Computed values

| Formula | Space group | System | Theory | Density of states within about 0.4 eV of the Fermi level [states/eV per atom] |
|---|---|---|---|---|
| ZrAu2Al | Fm-3m | Ti_Zr, 1 in 8 | r2SCAN meta-GGA | 0.348 |